Within GFN1-xTB (tight binding), monoclinic ordered MoS1.25Se0.75 (Pm, monoclinic) (Pm order with 35% unlike pairs) (remark: doubtful: it relaxed to a cell whose proportions differ from the given one's by over 8%) is found to have a computed band gap of 0.62 eV.